DFT results

Crystal, System, Functional, Remark, Result
amorphous SiO₂ slab carrying 4.1 F atoms per nm² of surface, "etch step (*O)3SiF + CF2(g) → (*O)2SiF-CF2-*O (CF2 inserting into the Si-O back bond), initial bond lengths at the reacting Si: Si–F 1.56, Si–O 1.61, 1.62 and 1.64 Å, cleaved bond 1.62 Å, 1.45 nm² supercell", r²SCAN+rVV10, "one patch of a glass that a learned potential made; one site of one small amorphous model; the surface is metastable, as it has a lower form; charges from the smooth valence density", "summed Bader partial charge of the atoms supplied by the gas (transition state) -0.09 e; Σq_Bader (gas-derived atoms, products adsorbed) -0.12 e"
reaction AlH(CH3)2* → Al(CH3)2* + H* on Al-terminated RuAl(100) precovered with 2.5 Me-amd per nm², "1.61 nm² cell, Me-amd: N,N'-dimethylacetamidinate", RPBE//rev-vdW-DF2, -, activation barrier relative to the adsorbed reactant 0.97 eV; reverse reaction barrier with respect to separately adsorbed products 0.31 eV; apparent activation energy relative to the gas-phase reactant 0.79 eV
amorphous HfO₂/amorphous SiO₂ stack sandwiched between TiN(001) electrodes with 1.7 additional oxygen atoms/nm², Ti atom (bonded to 1 H at 1.76 Å and 6 N at 2.12 to 2.20 Å; bonded to the added H; 4.2 Å into the electrode from the electrode's outer plane against the amorphous HfO2) at interstitial H (3.2 Å into the electrode from the electrode's outer plane against the amorphous HfO2) in a stack, r²SCAN ΔSCF, "atoms' shifts narrowly missed their lab check; one small model of the interface; the stack has a lower, rebuilt form", "Ti 2p3/2 CEBE (zero at E_F, scale calibrated to one measured line) 455.00 eV; Ti 2p core-level shift relative to the mean binding energy inside the defect-free electrode -0.13 eV"
"β-Si₃N₄(0001) (NH₂: 6.0 nm⁻², NH: 6.0 nm⁻²)", "band of the symmetric N-H stretch of weakly hydrogen-bonded NH2 bonded to Si (one mode per cell) at the reacting site after the step N-H* + Ru(EtCp)(dmpd) → N-Ru(EtCp)* + Hdmpd (dmpd = 2,4-dimethylpentadienyl), simulation cell of 1.5 nm²", PBEsol, the product may have lower forms, average length of the stretching bonds 1.025 Å
clean (001)-oriented monoclinic HfO₂ surface, "C atom (bonded to 3 F and C; C-F 1.31 to 1.43 Å, C-C 1.54 Å) of intact adsorbed hexafluoroacetylacetone (enol), adsorbed at an areal density of 0.95/nm²", r²SCAN+rVV10, "the surface is metastable, as it has a lower form; at best metastable, as a reacted form is lower; a bond of the surface opens", z − z(top heavy atom of the adsorbate-free surface) 1.9 Å
homogeneous gas reaction in which Ta(CH₃O)₅ and SiH₂Cl₂ swap ligands to yield Ta(CH₃O)₄Cl and SiH₂ClOCH₃, -, ωB97X-D3(BJ), -, r(Ta–Cl) for the bond formed in the first product 2.39 Å; MBO of the newly formed Ta–Cl bond in product 1 0.93; Hirshfeld charge of Ta in the first product 0.82 e; length of the new silicon–oxygen bond in the second reaction product 1.63 Å; Mayer bond order of the new Si-O bond in the second product 1.20; q_Hirshfeld(Si) in product 2 0.41 e
"α-Al₂O₃(0001) (hydroxylated, bridging OH: 15.3 nm⁻²)", "band of the bend of OH bonded to two Al (the highest in wavenumber of 3 such; one mode per cell) at the reacting site after the step O-H* + O-MoF5* → (O)2MoF4* + HF (earlier: MoF6 binds at O-H and loses F as HF), simulation cell of 1.4 nm²", PBEsol, not checked against measurements; the product may have lower forms, IR band intensity per simulation cell (electric field along the surface normal) 0.2 km/mol
transition state of the gas-phase protolysis TaH3Cp2 + PH3 → TaH3(PH2)Cp + CpH, reaction path with spin multiplicity 1, ωB97X-D3(BJ), -, r(Ta–C) for the bond being broken 2.60 Å; order of the breaking tantalum-carbon bond from Mayer analysis 0.72; r(H–P) for the bond being broken 1.80 Å; order of the breaking hydrogen-phosphorus bond from Mayer analysis 0.38; forming Ta–P bond length 2.56 Å; MBO of the forming Ta–P bond 0.86